Computed values

With r2SCAN, we obtain for InCu2Sr2 in Immm, orthorhombic a C11 of 70.5 GPa, a C12 of 40.6 GPa, a C13 of 34.4 GPa, a C22 of 58.9 GPa, a C23 of 22.4 GPa and a C33 of 62.0 GPa.

Calculations on Ca3Na2Cl8 in C2/m, monoclinic with r2SCAN+rVV10 yield a C11 of 24.4 GPa, a C12 of 12.2 GPa, a C13 of 16.9 GPa, a C22 of 41.3 GPa, a C23 of 18.2 GPa and a C33 of 40.5 GPa.

Calculations on AlPdCa2O6 in P2_1/c, monoclinic with r2SCAN yield a C44 of 108 GPa, a C55 of 91.6 GPa, a C66 of 73.3 GPa, a C15 of -4.5 GPa, a C25 of -6.4 GPa and a C35 of 9.9 GPa.

Calculations on AlZnZrSc in P4mm, tetragonal with r2SCAN yield a C11 of 129 GPa, a C12 of 78.6 GPa, a C13 of 85.3 GPa, a C33 of 116 GPa, a C44 of 92.1 GPa and a C66 of 79.6 GPa.

Calculations on Ca3Mg2Pt3In in Amm2 with r2SCAN yield a C44 of 29.8 GPa, a C55 of 41.2 GPa and a C66 of 41.2 GPa.

With r2SCAN, we obtain for Sc3MgO in Cm a C46 of -17.5 GPa.

Calculations on FeSi-type ruthenium monosilicide in P2_13, cubic with r2SCAN yield a C11 of 325 GPa, a C12 of 172 GPa and a C44 of 149 GPa.

With r2SCAN, we obtain for Zn4NiZr in Pmma, orthorhombic a C11 of 136 GPa, a C12 of 114 GPa, a C13 of 109 GPa, a C22 of 190 GPa, a C23 of 63.0 GPa and a C33 of 212 GPa.

With r2SCAN, we obtain for RuSc5 in C2/m, monoclinic a C46 of -4.5 GPa.

Calculations on Zn8PdZr3 in R3m, rhombohedral with r2SCAN yield a C11 of 202 GPa, a C12 of 84.2 GPa, a C13 of 77.5 GPa, a C33 of 204 GPa, a C44 of 61.7 GPa and a C14 of -5.6 GPa.

Calculations on LaY3O6 in C2 with r2SCAN yield a C11 of 217 GPa, a C12 of 106 GPa, a C13 of 91.0 GPa, a C22 of 203 GPa, a C23 of 107 GPa and a C33 of 218 GPa.

Calculations on Y4O4Se3 in Amm2, orthorhombic with r2SCAN yield a C11 of 199 GPa, a C12 of 51.9 GPa, a C13 of 48.2 GPa, a C22 of 205 GPa, a C23 of 60.8 GPa and a C33 of 146 GPa.